Simulation summary

## AgCo$_{2}$Sc (P4/mmm)
RPA@PBEsol results
remark: doubtful: it includes the strain energy of another functional's geometry
ΔE$_{f}$: 0.0 eV/atom

## AlInO$_{2}$ (P6$_{3}$/mmc)
LAK results
ΔE$_{f}$: -2.4 eV/atom

## BiTaO4 (I41/amd)
r2SCAN results
ΔE$_{f}$: -2.3 eV/atom

## In$_{2}$CoAgAu$_{2}$ (C2)
LDA results
remark: not the ground state; doubtful: it includes the strain energy of another functional's geometry
ΔE$_{f}$: 0.1 eV/atom

## Ni$_{2}$Ti$_{2}$GeSi (R3m)
PET-OMat-S (machine-learned potential) results
ΔE$_{f}$: -0.7 eV/atom

## Ru$_{4}$Nb$_{5}$Hf$_{3}$ (I4/mmm)
HSE06 results
ΔE$_{f}$: -0.4 eV/atom

## PdNb$_{4}$ (C2/m)
HSE06 results
ΔE$_{f}$: -0.1 eV/atom

## Sc$_{3}$N$_{2}$ (R$\bar{3}$m)
HSE06 results
ΔE$_{f}$: -1.7 eV/atom

## PbAg$_{5}$ (R32)
HSE06 results
ΔE$_{f}$: 0.0 eV/atom

## ZrCuY$_{3}$S$_{7}$ (P6$_{3}$mc)
PET-MAD-S 1.6 (machine-learned potential) results
ΔE$_{f}$: -2.0 eV/atom

## SnGe$_{12}$Si$_{3}$ (P3m1)
TM results
remark: doubtful: it includes the strain energy of another functional's geometry
ΔE$_{f}$: 0.0 eV/atom

## CuPt$_{2}$Rh (Pmmm)
PBEsol results
ΔE$_{f}$: -0.1 eV/atom